DFT results

CdZnS2 in P-4m2 by HSE06 -> calculated electronic band gap 2.54 eV
A15 Ta₃Sn by anisotropic Eliashberg theory in PBEsol, with spin-orbit coupling -> anisotropic Migdal–Eliashberg critical temperature T_c with spin–orbit coupling (SOC) 19.4 K
KInTe₂ in #140 by G0W0@r²SCAN, with spin-orbit coupling where it matters, at 300 K -> m*_DOS (holes, G0W0) 2.23 m_0
Nb₃Ga₂(101) in #127 by r2SCAN -> work function 3.89 eV
Ga₂SiSe in #122 by r²SCANh -> ε_∞ 10.26, min. optical phonon freq. (Γ point) 75 cm^-1, ω_max(Γ) with LO–TO splitting 424 cm^-1
L12 YPt3 in Pm-3m, (110) surface by r2SCAN -> work function 4.26 eV
Ca₃WO₆ in #148 by r2SCAN -> G-modulus 53 GPa, E 138 GPa
YPdAg in Pnma by r²SCAN+rVV10 -> majority-minus-minority spin polarisation of the current 0.00 %, rms group velocity of electrons at the Fermi energy 4.79 10⁵ m/s, lowest intraband plasma frequency over all polarization directions 3.46 eV, resistivity scaling figure of merit ρ_0 × λ 17.3 10⁻¹⁶ Ω m², ρλ along the best axis 15.8 10⁻¹⁶ Ω m², (ρλ)_max (worst axis) 19.3 10⁻¹⁶ Ω m²
HoMgIn in P-62m by r2SCAN -> cell volume per atom 24.9 Å³/atom
CuScSnS₃ in #36 by HSE06 -> cell volume per atom 20.5 Å³/atom
Heusler Co2MnGa in Fm-3m by r2SCAN -> G-modulus 103 GPa, E 261 GPa
Ti2MoZn in P4/mmm, (110) surface by r²SCAN+rVV10 -> work function 4.58 eV
NiAuBi₂ in #164 by r²SCAN+rVV10, from the optical spectrum -> Drude plasma energy ħω_p 5.78 eV
Mn2Ga5 in P4/mbm by r²SCAN, with independent particles -> imaginary part of the film's refractive index at 365 nm 2.86, film RI at 365 nm 3.00
Y2SiTe in R-3m, pair: Si Te by PET-MAD scaled to r²SCAN, in a cluster expansion on structures that the potential relaxed and DFT didn't -> DFT-scaled disordering temperature from a machine-learning potential's cluster expansion 1050 K, temperature at which the structure becomes fully disordered in a machine-learning potential's cluster expansion, rescaled to DFT 1100 K, antisite fraction at 1000 K (MLIP cluster expansion scaled to DFT) 9.5 %, E_ord (MLIP-CE, scaled to DFT) 45 meV per atom
Au₂SnTe₂S in #36 by r²SCAN+rVV10 -> cell volume per atom 28.9 Å³/atom
ScAlO3 perovskite in Pnma by HSE06 -> heat of formation -3.42 eV atom⁻¹
BiRuO₅ in #1 by r²SCAN+rVV10 -> bulk modulus K 28 GPa
In3Se2S2 in C2/m by r²SCAN+rVV10 -> heat of formation -0.65 eV atom⁻¹
ordered Mg₀.₅Zn₀.₅Se in #115 by r²SCAN+rVV10 -> heat of formation -1.12 eV atom⁻¹
CaY2Te4 in P2/m by HSE06 (remark: without LO-TO splitting) -> highest Γ-point phonon frequency 203 cm^-1
Mo₃Fe₃C in #227 by r2SCAN -> highest magnetic moment on any atom 2.78 Bohr magnetons, saturation magnetisation μ_0M_s 1.01 T, unsigned degree of spin polarisation at E_F 15 %, magnetic energy difference ΔE = E_other − E_FM (lowest-energy other order) 128 meV per magnetic atom
NaSc₂S₃(0001) in #194 by r2SCAN -> work function 1.58 eV
ScPaSe₄ in #166 by r²SCANh, of the electrons alone, at long wavelengths -> linear birefringence 0.115, refractive index (RI) 3.414
C15 MgZn₂(311) in #227 by r2SCAN -> work function 4.08 eV
CdSnSb₂ in #122 by PBEsol -> cell volume per atom 34.2 Å³/atom
P₂Te₂O₉ in #9 by r2SCAN -> density 4.46 g/cc, E_compound − E_competing phases -21 meV per atom, atomisation energy per atom 4.59 eV atom⁻¹
Hf₂CN in #166 by r2SCAN -> density 13.20 g/cc, E_compound − E_competing phases 9 meV per atom, atomisation energy per atom 7.90 eV atom⁻¹, N(E_F) 0.22 per eV per atom
Mg₃CuGa₃ in #12 by r2SCAN -> total magnetic moment per atom 0.00 μ_B/atom
Y₂Pt₂In in #127 by the bands' velocities (r²SCAN, with PBEsol's spin-orbit correction) -> r²SCAN intraband plasma frequency with spin-orbit coupling correction, if any 3.78 eV
Ge₃Te₄ in #166 by Boltzmann equation in r²SCAN+rVV10 (remark: without scattering by electrons; metallic, and in good metals electrons carry most of the heat; the lattice part leaves out scattering by electrons, so may be too high) -> κ_e at room temperature (Wiedemann–Franz, r2SCAN) 10.00 W/m-K, lattice thermal conductivity anisotropy κ_max/κ_min at room temperature (dispersion-corrected r2SCAN) 4.31, r2SCAN BTE phonon thermal conductivity κ_ph in the direction of poorest heat conduction at room temperature 0.56 W/m-K
ordered CdTe₀.₇₅Se₀.₂₅(010) in #25 by r²SCAN+rVV10 -> surface formation energy 0.38 J/m²